First-principles data

formula & system & functional & remark & +1/0 trap level above the valence band edge of 4H-SiC [eV] \\
\hline
interstitial H near the SiO₂/4H-SiC interfaces on both polar faces (model 3) & d = 2.4 Å into a-SiO₂, interface 2 (4H-SiC C face, (0001̄)), 1O bonded at charge +1, 1O bonded at charge -1 & HISS & one site in one model; includes a wider rearrangement of the stack; its rebonding leaves an atom further out short of a bond; involves a charge that breaks a bond of the interface's own; the H stays a proton, with its electrons on the stack's own atoms; its depth differs with its charge; the same calculation in HSE06 missed its lab check & 1.34 \\